Hf(NH3)Br3(ads) → Hf(NH3)Br2(ads) + Br(ads) on HfN(100) with mixed Hf/N termination by rev-vdW-DF2 (remark: this method puts whole depositions too far uphill) → reaction energy (each species adsorbed separately) 0.07 eV